[r²SCAN] high-temperature monoclinic BiPO4: effective mass of electrons = 0.66 m_e
[r²SCAN] AgScP2O7 (space group No. 14): occupation n_2p per O atom = 5.0, occupied O 2p band centre relative to the VBM = -3.47 eV
[r²SCAN+rVV10] cesium titanium sulfide (Cs6TiS4) (space group No. 186): avg. Bader vol. (Cs) = 40.9 Å³, avg. Bader vol. (Ti) = 11.6 Å³, avg. Bader vol. (S) = 37.4 Å³
[r²SCAN+U] calcium lanthanum molybdenum oxide (Ca2LaMoO6) (space group No. 14): effective mass of electrons = 1.30 m_e